## Sr2HoMoO6 [P2_1/c, monoclinic]
r2SCAN+U results
remark: 4f moments left out
largest atomic moment: 0.54 μB
magnetisation: 0.08 T
lead of parallel spins over the best other order: 1 meV per magnetic atom

## Ca$_4$RhH$_{12}$ [Im$\bar{3}$m]
r²SCAN results
net moment: 0.00 μB/atom

## Pb$_4$PoTe$_3$ [Pm$\bar{3}$m]
HSE06 results
computed least direct gap: 0.69 eV

## GeSiAs$_2$ [Cm]
a fit to the RPA's screening (on r2SCAN's bands) results
inverse range of the screening: 1.18 Å⁻¹

## Y$_6$Sc$_7$Te$_8$Se$_6$ (10$\bar{1}$1) [R$\bar{3}$]
r²SCAN results
work function: 3.22 eV

## normal spinel magnesium orthostannate, temperature: 300
r²SCAN results
lattice thermal conductivity along c at 300 K by the Boltzmann equation in r2SCAN: 28.17 W/(m K)
rise in the lattice thermal conductivity in r2SCAN at 300 K with one isotope of each element: 4.5 %

## In$_4$Bi$_3$ [P2$_1$/m]
r2SCAN, intrinsic part, bands filled at 300 K results
spin Hall conductivity in r2SCAN with the spin along its own flow: 184 ħ/e S/cm
spin Hall conductivity in r2SCAN: 612 ħ/e S/cm

## Ba$_2$GaNbO$_6$ [Fm$\bar{3}$m]
r²SCAN results
computed band gap: 3.75 eV

## K$_2$MnV$_2$O$_7$ (001) [P4$_2$/mnm]
r2SCAN+rVV10 results
surface energy: 0.48 J/m2

## CuRu2O4 [Fd-3m]
r²SCAN results
net moment: 0.43 μB/atom

## Li$_2$LaScCd$_2$Sb$_2$As$_2$ [P$\bar{3}$m1], temperature: 300, bands: hse06, doping: 20
Boltzmann transport with scattering in proportion to the density of states (r2SCAN's bands fitted to HSE06's, with spin-orbit coupling) results
Seebeck coefficient with 10²⁰ electrons per cm³ at 300 K, with scattering in proportion to the density of states: -144 μV/K
Seebeck coefficient with 10²⁰ holes per cm³ at 300 K, with scattering in proportion to the density of states: -17 μV/K

## Ca$_2$AsI [R$\bar{3}$m]
HSE06 results
computed least direct gap: 2.56 eV

## bismuth pyrotitanate (001) [Ima2]
r²SCAN results
surface energy: 0.84 J/m2

## Ni7O8 [Cmmm]
r2SCAN+U results
density: 6.28 g/cm³
energy above competing phases: 23 meV/atom

## ScZr4B4C3 [P-3m1]
r²SCAN results
resistivity at 300 K of a square wire 8 nm wide in r2SCAN: 38.1 μΩ cm

## Pb$_4$TiGe$_3$O$_{12}$ [R$\bar{3}$m]
r²SCAN results
energy of formation: -1.75 eV/atom

## Na$_2$LuS$_2$ (0001) [P$\bar{3}$m1]
r2SCAN+rVV10 results
surface energy: 0.34 J/m2

## In$_7$AlO$_{12}$ [I4$_1$/acd]
HSE06 results
computed band gap: 2.65 eV

## beryllium chloride [Cmce]
HSE06+D3 results
highest vibration at Γ, without the longitudinal shift, in HSE06: 615 cm⁻¹
share of the strongest infrared line in the strength of all, in HSE06: 44 %
strength of the strongest infrared line in HSE06: 839 km/mol per formula unit
strength per volume of all the infrared lines in HSE06: 37.41 km/mol per Å³

## platinum(II) iodide [Cmce]
HSEsol results
computed band gap: 0.48 eV

## MgCuAs [I$\bar{4}$c2]
r²SCAN results
energy of formation: -0.42 eV/atom

## YInSnTe$_3$ [P3m1]
r2SCAN+rVV10 results
bulk modulus: 35 GPa

## Sr2BiSnO6 [P21/c]
r²SCAN results
net moment: 0.00 μB/atom

## ScAlF$_6$ [R$\bar{3}$]
r²SCAN results
remark: without LO-TO splitting
top optical phonon: 667 cm-1